DFT results

compound, space group, case, functional, remark, result
ordered Ba0.75Sr0.25C2, "C2, monoclinic", -, r2SCAN+D3(BJ)-ATM, doubtful: it includes the strain energy of another functional's geometry, formation energy per atom -0.17 eV/atom
Pb2MgSnSe4, "P2/m, monoclinic", "uniaxially strained by +2.25% along [010], zero transverse strain", HISS, -, computed lowest direct band-gap energy E_dir 0.340 eV